Computed values

We ran DFT (r2SCAN) on a sheet of NbS2Br2 and found that its lattice constant a is 6.662 Å, its unit-cell parameter b is 11.38 Å, its average nearest-neighbor distance is 2.394 Å and its thickness between the outermost atoms is 4.055 Å.
We ran DFT-LDA on Sc8AlInN10 (R-3m) (at p = 12 GPa) (remark: doubtful: the gap is so narrow that the bands may be crossed or inverted) and found that its theoretical bandgap is 0.1 eV.
When a two-dimensional crystal of Ge2PBr is calculated with SCAN, the ionization potential (IP) is 5.7 eV.
In experiments on LaCrO3 (orthorhombic perovskite, Pnma), the ordered moment is 2.5 μB (for Cr, neutron diffraction). When LaCrO3 (lanthanum orthochromite) (P6_3/mmc) is calculated with DFT-LDA, the density of states N(E) averaged over approximately EF ± 0.2 eV is 0.656 states/eV per atom, the electron spin polarization in an energy window around EF is 100 % and the largest local spin magnetic moment μ_spin is 3.104 Bohr magnetons.
When HfN (hafnium(III) nitride) (P6_3/mmc) (+2.4% [0001] uniaxial strain) is calculated with DFT (PBEsol), the density of states N(E) averaged over approximately EF ± 0.2 eV is 0.282 states/eV per atom, the E(ε) − E(0) is 10.17 meV atom⁻¹ and the σ (uniaxial, tension positive) is 11.74 GPa.
We ran optB88-vdW on TaMoSe4 (P-6m2) (+2.4% strain along [1-100], no Poisson relaxation) and found that its density of states N(E) averaged over approximately EF ± 0.2 eV is 0.439 states/eV per atom.
Experiment gives unstrained Fe2O3 (R-3c) a density of 5.3 g/cm³ (native mineral). Experiment gives unstrained Fe2O3 (hematite, R-3c) a = 5.039, c = 13.76 Å. When hematite (diiron trioxide) ((0001)-plane biaxial strain: +1.5%) is calculated with DFT (r2SCAN), the lattice constant a is 5.117 Å, the lattice parameter c is 13.53 Å, the ρ_calc is 5.185 g/cc, the average nearest-neighbor distance is 1.933 Å, the minimum first-shell coordination distance d_min of O is 1.933 Å and the longest O bond length in the first coordination shell is 1.933 Å.
We ran DFT (PBE) on NaTl-type LiCd (Fd-3m) and found that its lowest ω_opt(Γ) (< 0 if imaginary) is 111.1 1/cm.
We ran DFT (PBEsol) on TlInSeTe (Ima2) (remark: doubtful: the gap is so narrow that the bands may be inverted) and found that its orientationally averaged effective hole mass (harmonic average) is 0.314 m_e.
When pyrite-type nickel diarsenide (Pa-3) is calculated with DFT (PBE), the density of states N(E) averaged over approximately EF ± 0.4 eV is 0.319 states/eV per atom.
We ran DFT (PBEsol) on RuPdNi2Si4 (Pm) (+2.25% strain along [010], no Poisson relaxation) and found that its density of states N(E) averaged over approximately EF ± 0.2 eV is 0.285 states/eV per atom, its E(ε) − E(0) is 4.402 meV atom⁻¹ and its σ (uniaxial, tension positive) is 4.606 GPa.
Experimentally, AlAs (zincblende, F-43m) at ambient pressure has a static permittivity of 10.1 (298 K). We ran DFT-LDA on zincblende aluminium arsenide (F-43m) (at p = 1 GPa) and found that its static k value is 11.
When InBN2 (P-6m2) is calculated with rVV10, the atomic volume is 16 Å^3/atom.
We ran PET-OMat-S (machine-learned potential) on Ni3SeO6 (R3) ((10-10)-plane biaxial strain: -0.5%) (remark: not the ground state) and found that its atomic volume is 10 Å^3/atom.
When Sr2CuO3 (distrontium copper trioxide) (Immm) ((001)-plane biaxial strain: -0.8%) is calculated with PET-OMat-S (machine-learned potential), the E(ε) − E(0) is 1.022 meV atom⁻¹ and the ⟨σ∥⟩ (tension positive) is -1.404 GPa.
When Sr2NbSnO6 (I4/m) is calculated with DFT (PBE) (remark: doubtful: it includes the strain energy of another functional's geometry), the ΔHf is -2.5 eV atom⁻¹.